Hf10In3Sb3 [P-62m], Sn substituting for In, 1 in 6; PET-OMat-S (machine-learned potential); substitution energy E_sub: -0.60 eV
BaH₂At [Cm], substitutional Br on the At site (22-fold site), sublattice concentration 1/8; OFR2 (remark: doubtful: it includes the strain energy of another functional's geometry); substitution energy E_sub: -0.74 eV
AgZn₂AlO₄ (silver zinc aluminum oxide) [I4̄2m], substitutional Cl on the O site, sublattice concentration 1/20; PBEsol+D3(BJ) (remark: doubtful: it includes the strain energy of another functional's geometry); substitution energy E_sub: 2.06 eV
Ti3Al [P63/mmc], W substituting for Al, 1 in 6; r2SCAN; substitution energy E_sub: 2.11 eV
Sr-Mg compound Sr₅Mg [R32], substitutional Hf on the Sr site (next to 3 Mg and 9 Sr), sublattice concentration 1/20; PET-OMat-S (machine-learned potential); substitution energy E_sub: 2.30 eV
CdCN₂ [R3̄m], substitutional Mn on the Cd site, sublattice concentration 1/13; HSE06 (remark: doubtful: it includes the strain energy of another functional's geometry); substitution energy E_sub: -1.39 eV
La₈SnBi₄Te₃ (lanthanum tin bismuth telluride) [R3̄m], substitutional In on the Bi site (site 1 of 2), sublattice concentration 1/8; r2SCAN; substitution energy E_sub: 1.77 eV
Hf3S3Se2Te [P3m1], Sb substituting for Te, 1 in 4; HSE06+D3(BJ); substitution energy E_sub: 1.47 eV
Al₂NP [P4̄m2], substitutional O on the N site, sublattice concentration 1/8; WC (remark: doubtful: it includes the strain energy of another functional's geometry); substitution energy E_sub: -1.76 eV
InAlP₂ (indium aluminum phosphide) [Aem2], substitutional Cd on the In site (site 1 of 2), sublattice concentration 1/8; HSE06 (remark: doubtful: it includes the strain energy of another functional's geometry); substitution energy E_sub: 1.48 eV
cubic ZnO₂, substitutional Al on the Zn site, sublattice concentration 1/16; AM05 (remark: doubtful: it includes the strain energy of another functional's geometry); substitution energy E_sub: -1.86 eV
BiAt [C2/m], Sb substituting for Bi (3-fold site), 1 in 12; LDA (remark: doubtful: it includes the strain energy of another functional's geometry); substitution energy E_sub: 0.04 eV
In4Ga3P7 [R3m], As substituting for P (site 7 of 7), 1 in 21; PBEsol (remark: doubtful: it relaxed to a cell whose proportions differ from the given one's by over 8%); substitution energy E_sub: 0.16 eV
Pd₂Ge (palladium germanide) [P31m], substitutional Ag on the Ge site (site 2 of 2), sublattice concentration 1/9; PBEsol (remark: doubtful); substitution energy E_sub: 1.94 eV
4H-Ag, Bi on a lattice site (site 1 of 2), sublattice concentration 1/48; HSE06 (remark: doubtful: it includes the strain energy of another functional's geometry); substitution energy E_sub: 0.20 eV
Ca2VN3 [Cmc21], Ta substituting for V, 1 in 6; PBEsol; substitution energy E_sub: -0.46 eV
CaRhGe₃ (calcium rhodium germanide) [I4mm], substitutional Zr on the Ca site, sublattice concentration 1/5; LDA (remark: doubtful: it includes the strain energy of another functional's geometry); substitution energy E_sub: 0.99 eV
Mg₅Zn₃O₈ (magnesium zinc oxide) [I4/mmm], substitutional Al on the Mg site (site 2 of 2), sublattice concentration 1/10; PET-OMat-S (machine-learned potential); substitution energy E_sub: 1.10 eV
SrH4O2Cl2 [C2/c], Br substituting for Cl, 1 in 8; r²SCAN+D3(BJ); substitution energy E_sub: 0.46 eV
Rh-Au-Zn compound Rh₃AuZn₄ [Pmmm], substitutional Al on the Zn site (next to 4 Au and 4 Rh), sublattice concentration 1/16; PBEsol; substitution energy E_sub: -1.11 eV
α-FeSi₂, substitutional Bi on the Si site, sublattice concentration 1/16; r2SCAN; substitution energy E_sub: 3.46 eV
MgZr₃N (magnesium zirconium nitride) [Cmcm], substitutional Mo on the Zr site (15-fold site), sublattice concentration 1/18; HSE06; substitution energy E_sub: 1.57 eV
wolframite InTaO₄, substitutional Co on the Ta site, sublattice concentration 1/4; vdW-DF2 (remark: doubtful: it includes the strain energy of another functional's geometry); substitution energy E_sub: 9.11 eV
V₅B₆ (vanadium boride) [Cmmm], substitutional Mn on the vanadium site (site 2 of 3), sublattice concentration 1/20; SevenNet-0 (machine-learned potential); substitution energy E_sub: 0.75 eV